Calculated properties

bare Pt(111), reaction aniline → C6H6N* + H* (by C-H scission), 1.07 nm² cell, gas at 10 Pa / transition-state theory on r²SCAN+rVV10 (remark: this method missed its lab check on sticking probabilities; assumes that the H is carried off; its electronic state is in doubt; with estimated vibrations) / log10 of the net rate per site in s⁻¹, ignoring competing reactions (150 °C): -2.8 / log10 of the net rate per site in s⁻¹, ignoring competing reactions (250 °C): 0.1 / log10 of the net rate per site in s⁻¹, ignoring competing reactions (350 °C): 2.1 / log10 of the net rate per site in s⁻¹, ignoring competing reactions (450 °C): 3.5
amorphous HfO2 with 6.7 OH per 100 Å² of surface, reaction WCl5 → WCl4* + Cl*, 1.19 nm² supercell, gas pressure 10 Pa / transition-state theory on ωB97M-V//r²SCAN+rVV10 (remark: r2SCAN+rVV10 missed its lab check on sticking probabilities; a higher saddle may lie on the way; includes a rearrangement of the surface; one patch of a glass that a learned potential made; other bonds change too; the product can fall back, so it assumes a further step that takes 1 s) / log10 of the net rate per site in s⁻¹, ignoring competing reactions (150 °C): 4.1 / log10 of the net rate per site in s⁻¹, ignoring competing reactions (250 °C): 4.1 / log10 of the net rate per site in s⁻¹, ignoring competing reactions (350 °C): 3.9 / log10 of the net rate per site in s⁻¹, ignoring competing reactions (450 °C): 3.6
bare TiSi2(001) in the C54 phase, reaction Hf(NMe2)4 → Hf(NMe2)3* + NMe2* (Hf(NMe2)4 = tetrakis(dimethylamido)hafnium) at a full inhibitor layer of acetic acid (bound by AcOH → C2H3O2* + H*; 3.2 per nm²), less one molecule per cell,, 1.57 nm² supercell, gas pressure 10 Pa / transition-state theory on r²SCAN+rVV10 (remark: not checked against measurements; no saddle was found; other bonds change too; the product can fall back, so it assumes a further step that takes 1 s; the products lie above the transition state; the slab has a lower form; with estimated vibrations) / log10 of the net rate per site in s⁻¹, ignoring competing reactions (150 °C): -20.9 / log10 of the net rate per site in s⁻¹, ignoring competing reactions (250 °C): -20.4 / log10 of the net rate per site in s⁻¹, ignoring competing reactions (350 °C): -20.2
amorphous TiO2 with 4.1 OH per nm², reaction O-H* + HfCl4 → O-HfCl3* + HCl at a full inhibitor layer of pyridine (bound by pyridine + H* → C5H6N*; 1.4 per nm²), 1.46 nm² cell, gas at 10 Pa / transition-state theory on rev-vdW-DF2//r²SCAN+rVV10 (remark: not checked against measurements; from a constrained structure, not a true saddle; includes a rearrangement of the surface; one patch of a glass that a learned potential made; the reference layer relaxed to a lower form; with estimated vibrations) / log10 of the net rate per site in s⁻¹, ignoring competing reactions (150 °C): 3.8 / log10 of the net rate per site in s⁻¹, ignoring competing reactions (250 °C): 4.1 / log10 of the net rate per site in s⁻¹, ignoring competing reactions (350 °C): 4.0
bare TiN(100), reaction MoO2Cl2 → MoO2Cl* + Cl* at a full inhibitor layer of thiophene (bound by thiophene → C4H3S* + ½ H2; 3.9 per nm²), less one molecule per cell,, 1.78 nm² cell, gas at 10 Pa / transition-state theory on optB88-vdW//r²SCAN+rVV10 (remark: not checked against measurements; its electronic state is in doubt; the inhibitors move aside, over an unknown barrier; the product can fall back, so it assumes a further step that takes 1 s; with estimated vibrations) / log10 of the net rate per site in s⁻¹, ignoring competing reactions (250 °C): -3.3 / log10 of the net rate per site in s⁻¹, ignoring competing reactions (400 °C): -2.3 / log10 of the net rate per site in s⁻¹, ignoring competing reactions (550 °C): -1.7
bare Mo(110) surface, reaction PhPO3H2 → C6H6O3P* + H* (by O-H scission; PhPO3H2 = phenylphosphonic acid), 1.12 nm² supercell, gas pressure 10 Pa / transition-state theory on r²SCAN+rVV10 (remark: this method missed its lab check on sticking probabilities) / log10 of the net rate per site in s⁻¹, ignoring competing reactions (150 °C): 4.3 / log10 of the net rate per site in s⁻¹, ignoring competing reactions (250 °C): 4.3 / log10 of the net rate per site in s⁻¹, ignoring competing reactions (350 °C): 4.2 / log10 of the net rate per site in s⁻¹, ignoring competing reactions (450 °C): 4.2
AlN(0001), with NH2 on three in four of the top Al atoms and NH3 on the rest, reaction N-H* + Mo(cht)(CO)3 → N-Mo(CO)3(cht·H)* (Mo(cht)(CO)3 = tricarbonyl(cycloheptatriene)molybdenum), 1.00 nm² cell, gas at 10 Pa / transition-state theory on r²SCAN+rVV10 (remark: this method missed its lab check on sticking probabilities; the polar slab has an unscreened field; the product can fall back, so it assumes a further step that takes 1 s; with estimated vibrations) / log10 of the net rate per site in s⁻¹, ignoring competing reactions (150 °C): -28.3 / log10 of the net rate per site in s⁻¹, ignoring competing reactions (250 °C): -25.6 / log10 of the net rate per site in s⁻¹, ignoring competing reactions (350 °C): -23.7 / log10 of the net rate per site in s⁻¹, ignoring competing reactions (450 °C): -22.4
bare W(110), reaction Ru(tmm)(CO)3 → C7H5O3Ru* + H* (by C-H scission; Ru(tmm)(CO)3 = tricarbonyl(trimethylenemethane)ruthenium) at a full inhibitor layer of ethanol (bound by EtOH → C2H5O* + ½ H2; 6.7 per nm²), less one molecule per cell,, 1.48 nm² cell, gas at 10 Pa / transition-state theory on r²SCAN+rVV10 (remark: not checked against measurements; assumes that the H is carried off; other bonds change too; the inhibitors move aside, over an unknown barrier; the reference layer relaxed to a lower form; with estimated vibrations) / log10 of the net rate per site in s⁻¹, ignoring competing reactions (150 °C): -3.7 / log10 of the net rate per site in s⁻¹, ignoring competing reactions (250 °C): -3.6 / log10 of the net rate per site in s⁻¹, ignoring competing reactions (350 °C): -3.5